{"compound": "Cu8CaK22O16", "space_group": "C2", "method": "r2SCAN+U", "K0 [GPa]": 31}
{"compound": "Ga2In2ZnO7", "space_group": "P63mc", "method": "DFT (r2SCAN)", "K0 [GPa]": 187}
{"compound": "Ti9Mg7N16", "space_group": "P2/m", "method": "DFT (r2SCAN)", "K0 [GPa]": 230}
{"compound": "Ni3MgB2", "space_group": "P6222", "method": "DFT (r2SCAN)", "K0 [GPa]": 208}
{"compound": "PtPo7O16", "space_group": "C2", "method": "DFT (r2SCAN)", "K0 [GPa]": 66}
{"compound": "CrMnKO4F", "space_group": "Pna21", "method": "DFT (r2SCAN)", "K0 [GPa]": 38}
{"compound": "Mo4TiCdCs2O16", "space_group": "P-1", "method": "DFT (r2SCAN)", "K0 [GPa]": 12}
{"compound": "Ag3La2CsTe5", "space_group": "Cmcm", "method": "r2SCAN+rVV10", "K0 [GPa]": 35}
{"compound": "Ni2SeO3ClF", "space_group": "P212121", "method": "DFT (r2SCAN)", "K0 [GPa]": 74}
{"compound": "In6Ag10P7", "space_group": "P-4m2", "method": "DFT (r2SCAN)", "K0 [GPa]": 75}
{"compound": "SrBaSi", "space_group": "Pnma", "method": "DFT (r2SCAN)", "K0 [GPa]": 29}
{"compound": "PbScLi", "space_group": "F-43m", "method": "DFT (r2SCAN)", "K0 [GPa]": 43}
{"compound": "SrMnTh2N5", "space_group": "I4/mcm", "method": "DFT (r2SCAN)", "K0 [GPa]": 155}
{"compound": "Sn3MgSe4S2Cl2", "space_group": "P-3m1", "method": "r2SCAN+rVV10", "K0 [GPa]": 30}
{"compound": "BaLaLuTiO6", "space_group": "Pc", "method": "DFT (r2SCAN)", "K0 [GPa]": 161}
{"compound": "NaZn2ScO4", "space_group": "R-3m", "method": "DFT (r2SCAN)", "K0 [GPa]": 125}